Calculated properties

At the r2SCAN+rVV10 level, the band of the skeletal bend at N bonded to two C, Hf and Si (one mode per cell) at the reacting site after the step Hf-O-H* + SiH(NMe2)3 → Hf-O-SiH(NMe2)2* + HNMe2 (earlier: HfCl4 binds at O-H and loses Cl as HCl, then H2O replaces the grafted group's Cl with OH, releasing HCl (three times)) on α-cristobalite SiO2(101) with 4.9 single silanols per nm² (1.6 nm² cell) (remark: such values missed their lab check in r2SCAN+rVV10; the product may have lower forms) shows a harmonic frequency ω of 424 cm⁻¹ and a harmonic freq. (deuterated, H → D) of 371 cm⁻¹.